Simulation summary

At the derived from a search for surface states (r2SCAN+rVV10) level, rhombohedral HoInS2 (R-3m) (remark: 4f levels left out) shows a semilocal Eg(surface)/Eg(bulk) of 100 %.
According to MS2, ScAu4 (I4/m) has a mean atomic volume of 17.2 A^3/atom.